SevenNet-l3i5 (machine-learned potential) run on Cd2Mg7ZnTe10 (Pm) finished: bulk modulus = 33 GPa
PET-OMat-S (machine-learned potential) run on rhombohedral ordered In0.8Al0.2P0.4As0.6 (R3m) finished: bulk modulus = 54 GPa